Simulation summary

When Sn2CuPdBa (I-4m2, no. 119) is calculated with r2SCAN, the unscreened free-carrier plasma energy ħω_p is 4.77 eV, the minimum principal-axis bare plasma energy ħω_p,min is 4.61 eV, the lowest plasmon excitation energy is 11.60 eV, the localized surface plasmon resonance quality factor −ε1/ε2 at 633 nm is 0.11, the solar absorptance αs (opaque) is 45 % and the daylight transmittance of a 10 nm film is 38 %. We ran r2SCAN on Sc4MgS5 (I4/m, no. 87) and found that its unscreened free-carrier plasma energy ħω_p is 4.48 eV, its minimum principal-axis bare plasma energy ħω_p,min is 3.88 eV, its lowest plasmon excitation energy is 2.53 eV, its transparency bandwidth above the plasmon resonance is 1.28 eV, its localized surface plasmon resonance quality factor −ε1/ε2 at 633 nm is 1.9 and its solar absorptance αs (opaque) is 36 %. When Cu2Mg4Ca3 (C2/m, no. 12) is calculated with r2SCAN, the unscreened free-carrier plasma energy ħω_p is 4.38 eV, the minimum principal-axis bare plasma energy ħω_p,min is 3.99 eV, the lowest plasmon excitation energy is 10.22 eV, the localized surface plasmon resonance quality factor −ε1/ε2 at 633 nm is 1.7, the solar absorptance αs (opaque) is 21 % and the daylight transmittance of a 10 nm film is 42 %. When InPt8La3 (R3m, no. 160) is calculated with r2SCAN, the unscreened free-carrier plasma energy ħω_p is 2.94 eV, the minimum principal-axis bare plasma energy ħω_p,min is 2.76 eV, the lowest plasmon excitation energy is 12.25 eV, the solar absorptance αs (opaque) is 44 %, the daylight transmittance of a 10 nm film is 18 % and the width of the energy range where the principal components of Re ε differ in sign is 0.00 eV. When Rh5Mg2GeSi2 (P4/mbm, no. 127) is calculated with r2SCAN, the unscreened free-carrier plasma energy ħω_p is 3.44 eV, the minimum principal-axis bare plasma energy ħω_p,min is 2.24 eV, the lowest plasmon excitation energy is 19.33 eV, the localized surface plasmon resonance quality factor −ε1/ε2 at 633 nm is 0.00, the solar absorptance αs (opaque) is 44 % and the daylight transmittance of a 10 nm film is 29 %. We ran r2SCAN on Sc2SnS (R3m) and found that its unscreened free-carrier plasma energy ħω_p is 4.15 eV, its minimum principal-axis bare plasma energy ħω_p,min is 3.22 eV, its lowest plasmon excitation energy is 16.71 eV, its localized surface plasmon resonance quality factor −ε1/ε2 at 633 nm is 0.14, its solar absorptance αs (opaque) is 45 % and its daylight transmittance of a 10 nm film is 27 %. When GaIrMg2Sr (P4/mmm, no. 123) is calculated with r2SCAN, the unscreened free-carrier plasma energy ħω_p is 3.22 eV, the minimum principal-axis bare plasma energy ħω_p,min is 3.11 eV, the lowest plasmon excitation energy is 11.84 eV, the threshold photon energy ħω_ib for interband absorption is 0.41 eV, the solar absorptance αs (opaque) is 61 % and the daylight transmittance of a 10 nm film is 35 %. We ran r2SCAN on RuMnZr2 (Fm-3m, no. 225) and found that its unscreened free-carrier plasma energy ħω_p is 5.47 eV, its lowest plasmon excitation energy is 12.60 eV, its solar absorptance αs (opaque) is 42 %, its daylight transmittance of a 10 nm film is 25 % and its average interband dielectric loss factor ε″ over the 800–2500 nm band is 29. When Ti8CN2 (C2/m) is calculated with r2SCAN, the unscreened free-carrier plasma energy ħω_p is 1.76 eV, the minimum principal-axis bare plasma energy ħω_p,min is 1.62 eV, the lowest plasmon excitation energy is 13.56 eV, the solar absorptance αs (opaque) is 46 %, the daylight transmittance of a 10 nm film is 24 % and the width of the energy range where the principal components of Re ε differ in sign is 0.00 eV. We ran r2SCAN on Ru5NbTi6 (Immm, no. 71) and found that its unscreened free-carrier plasma energy ħω_p is 4.90 eV, its minimum principal-axis bare plasma energy ħω_p,min is 4.49 eV, its lowest plasmon excitation energy is 10.88 eV, its solar absorptance αs (opaque) is 39 %, its daylight transmittance of a 10 nm film is 12 % and its width of the energy range where the principal components of Re ε differ in sign is 0.00 eV. When BeZr2As (P21/m, no. 11) is calculated with r2SCAN, the unscreened free-carrier plasma energy ħω_p is 3.76 eV, the minimum principal-axis bare plasma energy ħω_p,min is 2.67 eV, the lowest plasmon excitation energy is 18.41 eV, the solar absorptance αs (opaque) is 50 %, the daylight transmittance of a 10 nm film is 29 % and the width of the energy range where the principal components of Re ε differ in sign is 0.00 eV. When PtRh4Ru4 (I4/mmm, no. 139) is calculated with r2SCAN, the unscreened free-carrier plasma energy ħω_p is 5.92 eV, the minimum principal-axis bare plasma energy ħω_p,min is 5.64 eV, the lowest plasmon excitation energy is 9.46 eV, the localized surface plasmon resonance quality factor −ε1/ε2 at 633 nm is 0.90, the solar absorptance αs (opaque) is 18 % and the daylight transmittance of a 10 nm film is 8 %. When BaCu2Al5 (Immm) is calculated with r2SCAN, the unscreened free-carrier plasma energy ħω_p is 4.71 eV, the minimum principal-axis bare plasma energy ħω_p,min is 4.04 eV, the lowest plasmon excitation energy is 12.62 eV, the solar absorptance αs (opaque) is 40 %, the daylight transmittance of a 10 nm film is 13 % and the width of the energy range where the principal components of Re ε differ in sign is 0.16 eV. When TaNi2Au (I-4m2) is calculated with r2SCAN, the unscreened free-carrier plasma energy ħω_p is 3.67 eV, the minimum principal-axis bare plasma energy ħω_p,min is 2.10 eV, the lowest plasmon excitation energy is 13.58 eV, the solar absorptance αs (opaque) is 46 %, the daylight transmittance of a 10 nm film is 14 % and the width of the energy range where the principal components of Re ε differ in sign is 0.00 eV. When Al2ZnSr (Cmcm, no. 63) is calculated with r2SCAN, the unscreened free-carrier plasma energy ħω_p is 4.21 eV, the lowest plasmon excitation energy is 11.82 eV, the solar absorptance αs (opaque) is 42 %, the daylight transmittance of a 10 nm film is 18 %, the width of the energy range where the principal components of Re ε differ in sign is 0.00 eV and the average interband dielectric loss factor ε″ over the 800–2500 nm band is 26. We ran r2SCAN on BiPt4Ca (F-43m, no. 216) and found that its unscreened free-carrier plasma energy ħω_p is 3.15 eV, its lowest plasmon excitation energy is 11.97 eV, its localized surface plasmon resonance quality factor −ε1/ε2 at 633 nm is 0.46, its solar absorptance αs (opaque) is 38 %, its daylight transmittance of a 10 nm film is 27 % and its average interband dielectric loss factor ε″ over the 800–2500 nm band is 56. We ran r2SCAN on CoIr2Si (Cmcm, no. 63) and found that its unscreened free-carrier plasma energy ħω_p is 4.75 eV, its minimum principal-axis bare plasma energy ħω_p,min is 3.16 eV, its solar absorptance αs (opaque) is 43 %, its daylight transmittance of a 10 nm film is 23 %, its width of the energy range where the principal components of Re ε differ in sign is 0.00 eV and its average interband dielectric loss factor ε″ over the 800–2500 nm band is 32. We ran r2SCAN on Ni2ScGe (Cmcm, no. 63) and found that its unscreened free-carrier plasma energy ħω_p is 3.60 eV, its minimum principal-axis bare plasma energy ħω_p,min is 2.40 eV, its lowest plasmon excitation energy is 17.20 eV, its solar absorptance αs (opaque) is 44 %, its daylight transmittance of a 10 nm film is 24 % and its width of the energy range where the principal components of Re ε differ in sign is 0.00 eV. When Sn3Ga2In3 (P-1, no. 2) is calculated with r2SCAN, the unscreened free-carrier plasma energy ħω_p is 6.71 eV, the minimum principal-axis bare plasma energy ħω_p,min is 5.78 eV, the lowest plasmon excitation energy is 12.45 eV, the localized surface plasmon resonance quality factor −ε1/ε2 at 633 nm is 1.2, the solar absorptance αs (opaque) is 18 % and the daylight transmittance of a 10 nm film is 11 %. We ran r2SCAN on ordered W0.5Mo0.5Ni2 (Pmmm, no. 47) and found that its unscreened free-carrier plasma energy ħω_p is 5.22 eV, its minimum principal-axis bare plasma energy ħω_p,min is 3.68 eV, its lowest plasmon excitation energy is 14.42 eV, its solar absorptance αs (opaque) is 37 %, its daylight transmittance of a 10 nm film is 12 % and its width of the energy range where the principal components of Re ε differ in sign is 0.00 eV. When InRh2Y (P4/mmm, no. 123) is calculated with r2SCAN, the unscreened free-carrier plasma energy ħω_p is 2.72 eV, the minimum principal-axis bare plasma energy ħω_p,min is 2.50 eV, the lowest plasmon excitation energy is 12.46 eV, the threshold photon energy ħω_ib for interband absorption is 0.47 eV, the solar absorptance αs (opaque) is 43 % and the daylight transmittance of a 10 nm film is 21 %. When Au2SrSb2 (P4/nmm, no. 129) is calculated with r²SCAN+rVV10, the unscreened free-carrier plasma energy ħω_p is 4.47 eV, the minimum principal-axis bare plasma energy ħω_p,min is 2.95 eV, the lowest plasmon excitation energy is 11.81 eV, the solar absorptance αs (opaque) is 47 %, the daylight transmittance of a 10 nm film is 26 % and the width of the energy range where the principal components of Re ε differ in sign is 0.00 eV. We ran r2SCAN on CuMo4Nb5 (P4/mmm, no. 123) and found that its unscreened free-carrier plasma energy ħω_p is 5.23 eV, its minimum principal-axis bare plasma energy ħω_p,min is 4.00 eV, its lowest plasmon excitation energy is 11.24 eV, its localized surface plasmon resonance quality factor −ε1/ε2 at 633 nm is 0.20, its solar absorptance αs (opaque) is 34 % and its daylight transmittance of a 10 nm film is 17 %. When BiPtBaAs (Cmcm, no. 63) is calculated with r²SCAN+rVV10, the unscreened free-carrier plasma energy ħω_p is 3.39 eV, the minimum principal-axis bare plasma energy ħω_p,min is 1.81 eV, the lowest plasmon excitation energy is 11.93 eV, the solar absorptance αs (opaque) is 47 %, the daylight transmittance of a 10 nm film is 31 % and the width of the energy range where the principal components of Re ε differ in sign is 0.00 eV.